Calculated properties

Crystal & Case & Method & Remark & Result \\
\hline
In_3 cluster adsorbed on Cu(111) & most stable configuration found, no reaction with the surface & GGA-PBEsol & the same calculation in r2SCAN+rVV10 missed its lab check & binding energy per atom relative to isolated adatoms (positive = bound) 0.04 eV; adatom detachment energy (one atom, final state an isolated adatom) 0.11 eV; average binding energy per atom of the supported cluster, free-atom reference (positive = bound) 2.96 eV \\
adsorbed tungsten cluster of 2 atoms on single-layer WSe$_2$ & most stable configuration found, no reaction with the surface & GGA-PBEsol & the same calculation in r2SCAN+rVV10 missed its lab check; rests on an intact structure that is metastable against reacting with the surface & binding energy per atom relative to isolated adatoms (positive = bound) 1.99 eV; adatom detachment energy (one atom, final state an isolated adatom) 3.99 eV; excess energy per atom relative to the bulk metal 5.61 eV; average binding energy per atom of the supported cluster, free-atom reference (positive = bound) 3.54 eV \\
a 4-atom Rh cluster on θ-TaN(0001), with a full layer of NH in the places of the next N & lowest form found, unreacted with the surface & GGA-PBEsol & the same calculation in r2SCAN+rVV10 missed its lab check; rests on an intact structure that is metastable against reacting with the surface; an idealized termination & binding energy per atom relative to isolated adatoms (positive = bound) 1.10 eV; adatom detachment energy (one atom, final state an isolated adatom) 1.98 eV; excess energy per atom relative to the bulk metal 2.91 eV; average binding energy per atom of the supported cluster, free-atom reference (positive = bound) 3.76 eV; fragmentation energy, N → 2 + 2 atoms, both fragments adsorbed 3.14 eV \\
2-atom Co cluster on H-passivated Si(110) with one H per surface Si atom & lowest-energy isomer located, incl. any surface reaction & HSE06+D3(BJ)//r2SCAN+rVV10 & the same calculation in r2SCAN+rVV10 missed its lab check; it reacts with the surface, and a lower structure may well be missing; the program warned about an electronic state & binding energy per atom relative to isolated adatoms (positive = bound) 0.34 eV; average binding energy per atom of the supported cluster, free-atom reference (positive = bound) 2.20 eV \\
2-atom Mn nanocluster on ML h-BN & most stable configuration found, no reaction with the surface & GGA-PBEsol & the same calculation in r2SCAN+rVV10 missed its lab check & binding energy per atom relative to isolated adatoms (positive = bound) 0.76 eV; adatom detachment energy (one atom, final state an isolated adatom) 1.52 eV; average binding energy per atom of the supported cluster, free-atom reference (positive = bound) 0.84 eV \\
4-atom Ru nanocluster on the hydroxylated α-Al$_2$O$_3$(0001) surface carrying 15.3 bridging OH per nm² & most stable configuration found, no reaction with the surface & GGA-PBEsol & the same calculation in r2SCAN+rVV10 missed its lab check; rests on an intact structure that is metastable against reacting with the surface & binding energy per atom relative to isolated adatoms (positive = bound) 3.17 eV; adatom detachment energy (one atom, final state an isolated adatom) 5.05 eV \\
Au_3/ZnO(10$\bar{1}$0) (wurtzite, bare surface) & most stable configuration found, no reaction with the surface & GGA-PBEsol & the same calculation in r2SCAN+rVV10 missed its lab check; the flat form isn't level & binding energy per atom relative to isolated adatoms (positive = bound) 0.83 eV; adatom detachment energy (one atom, final state an isolated adatom) 0.52 eV; excess energy per atom relative to the bulk metal 1.37 eV; average binding energy per atom of the supported cluster, free-atom reference (positive = bound) 2.36 eV \\
GaAs(110)-supported Pt_3 cluster (bare support) & lowest-energy isomer located, incl. any surface reaction & rev-vdW-DF2 & the same calculation in r2SCAN+rVV10 missed its lab check; it reacts with the surface, and a lower structure may well be missing & binding energy per atom relative to isolated adatoms (positive = bound) 0.63 eV; excess energy per atom relative to the bulk metal 0.27 eV \\
a 4-atom Au cluster on Rh(111) & lowest form found, unreacted with the surface & r2SCAN+rVV10 & this method missed its lab check; a larger cell may hold a lower, longer shape; the slab's magnetism may be an artefact & binding energy per atom relative to isolated adatoms (positive = bound) 0.21 eV; adatom detachment energy (one atom, final state an isolated adatom) 0.30 eV; excess energy per atom relative to the bulk metal 0.14 eV; average binding energy per atom of the supported cluster, free-atom reference (positive = bound) 3.67 eV; fragmentation energy, N → 2 + 2 atoms, both fragments adsorbed 0.46 eV \\
a 6-atom Ir cluster on graphene & lowest form found, unreacted with the surface & GGA-PBEsol & the same calculation in r2SCAN+rVV10 missed its lab check & binding energy per atom relative to isolated adatoms (positive = bound) 3.26 eV; adatom detachment energy (one atom, final state an isolated adatom) 4.95 eV; excess energy per atom relative to the bulk metal 3.30 eV; average binding energy per atom of the supported cluster, free-atom reference (positive = bound) 5.08 eV; fragmentation energy, N → 4 + 2 atoms, both fragments adsorbed 5.24 eV; fragmentation energy, N → 3 + 3 atoms, both fragments adsorbed 5.99 eV \\
a 2-atom Cu cluster on α-cristobalite SiO2(101) with 4.9 single silanols per nm² & lowest form found, unreacted with the surface & r2SCAN+rVV10 & this method missed its lab check & binding energy per atom relative to isolated adatoms (positive = bound) 1.15 eV; adatom detachment energy (one atom, final state an isolated adatom) 2.29 eV; excess energy per atom relative to the bulk metal 2.31 eV; average binding energy per atom of the supported cluster, free-atom reference (positive = bound) 1.83 eV \\
a 4-atom Ag cluster on bare β-Mo2N(001) & lowest form found, unreacted with the surface & GGA-PBEsol & the same calculation in r2SCAN+rVV10 missed its lab check & binding energy per atom relative to isolated adatoms (positive = bound) 0.04 eV; adatom detachment energy (one atom, final state an isolated adatom) 0.42 eV; excess energy per atom relative to the bulk metal 0.15 eV; average binding energy per atom of the supported cluster, free-atom reference (positive = bound) 2.94 eV \\
Ag_5 cluster adsorbed on Al(111) & most stable configuration found, no reaction with the surface & RPBE & the same calculation in r2SCAN+rVV10 missed its lab check & binding energy per atom relative to isolated adatoms (positive = bound) 0.19 eV; adatom detachment energy (one atom, final state an isolated adatom) 0.30 eV; excess energy per atom relative to the bulk metal 0.07 eV; average binding energy per atom of the supported cluster, free-atom reference (positive = bound) 1.95 eV; fragmentation energy, N → 3 + 2 atoms, both fragments adsorbed 0.32 eV \\
Pt_4 cluster adsorbed on Co(0001) & most stable configuration found, no reaction with the surface & r2SCAN+rVV10 & this method missed its lab check; a larger cell may hold a lower, longer shape; a cluster changed between flat and heaped in this method & binding energy per atom relative to isolated adatoms (positive = bound) 0.38 eV; adatom detachment energy (one atom, final state an isolated adatom) 0.45 eV; excess energy per atom relative to the bulk metal 0.36 eV; average binding energy per atom of the supported cluster, free-atom reference (positive = bound) 5.75 eV; fragmentation energy, N → 2 + 2 atoms, both fragments adsorbed 0.79 eV \\
cluster of 2 molybdenum atoms on a (0001)-oriented 4H-SiC substrate passivated with one H per uppermost Si atom & lowest-energy isomer located, incl. any surface reaction & rev-vdW-DF2 & the same calculation in r2SCAN+rVV10 missed its lab check; it reacts with the surface, and a lower structure may well be missing & binding energy per atom relative to isolated adatoms (positive = bound) 1.41 eV; excess energy per atom relative to the bulk metal 3.27 eV; average binding energy per atom of the supported cluster, free-atom reference (positive = bound) 3.49 eV \\
6-atom Au nanocluster on a single-layer 1T-HfS$_2$ nanosheet & most stable configuration found, no reaction with the surface & rev-vdW-DF2 & the same calculation in r2SCAN+rVV10 missed its lab check; rests on an intact structure that is metastable against reacting with the surface & binding energy per atom relative to isolated adatoms (positive = bound) 1.12 eV; adatom detachment energy (one atom, final state an isolated adatom) 1.33 eV \\